tetragonal barium indium silicide (BaIn6Si2) (P4/mmm, #123) | r2SCAN meta-GGA | calculated band gap 0.00 eV
YLuN2 (P-3m1), +1.2% biaxial strain in the (0001) plane | HSE06 hybrid DFT | unit cell dimension a 3.452 Å | unit cell dimension c 16.63 Å | crystal density 8.476 g cm⁻³ | average nearest-neighbour interatomic distance 2.425 Å | min. Y–1NN distance 2.438 Å | longest Y–X distance (X = first-shell neighbor) 2.440 Å
monoclinic Ni3Ag2Cu2 intermetallic (C2/m, #12), on the lattice of Pd3Ag2Cu2 | EAM (force field) | bulk elastic modulus 86 GPa
rhombohedral Al4InP4Sb (R3m, #160) | r2SCAN meta-GGA | electron effective mass 0.35 mₑ
monoclinic Hf2CN (C2/m, #12), at 1.5 GPa | DFT (PBEsol) | density of states within about 0.2 eV of the Fermi energy 0.223 states/eV per atom
monoclinic Cd5SnSe3TeS2 (Cm, #8) | WC | density of states within about 0.4 eV of the Fermi energy 0.099 states/eV per atom
orthorhombic Ti5Pt intermetallic (Cmmm, #65) | DFT-LDA (remark: doubtful: it includes the strain energy of another functional's geometry) | formation energy per atom -0.36 eV/atom
rhombohedral cobalt platinum fluoride (CoPtF6) (R-3, #148) | vdW-DF-C09 | largest atomic spin magnetic moment 2.633 Bohr magnetons
orthorhombic HgCdSeTe (Pmm2, #25) | Stillinger-Weber (force field) | V/N 30.8 A^3/atom
monoclinic Fe13Co2 intermetallic (C2/m, #12) | HSE06 hybrid DFT | magnetic moment 2.69 μB per atom
hexagonal LaAu intermetallic (P63/mmc, #194) | r2SCAN meta-GGA | density of states within about 0.2 eV of the Fermi energy 1.036 states/eV per atom | mean carrier speed at the Fermi energy 2.599 10⁵ m/s
TiNiGe (P-62m), -0.8% biaxial strain in the (10-10) plane | DFT (PBEsol) | calculated band gap 0.00 eV
tetragonal lead hafnium niobium oxide (Pb2HfNbO6) (P4/mmm, #123), P4/mmm order with 33% unlike pairs | HLE17 | density of states within about 0.4 eV of the Fermi energy 0.334 states/eV per atom
rhombohedral WMo2Co intermetallic (R-3m, #166) | PET-OMat-S (machine-learned potential) (remark: without LO-TO splitting) | highest Γ-point phonon frequency 237 cm^-1
tetragonal Ti4NiAg intermetallic (P4/mmm, #123), +2% biaxial strain in the (110) plane | PET-OMat-S (machine-learned potential) | energy relative to the unstrained structure 6.362 meV atom⁻¹ | direction-averaged in-plane stress σ_ip (positive for tension) 2.793 GPa
rhombohedral silver manganese vanadium sulfide (Ag3Mn3VS8) (R-3m, #166), +1.5% biaxial strain in the (0001) plane, other dimensions held | HSE06 hybrid DFT | magnetic moment 0.87 μB per atom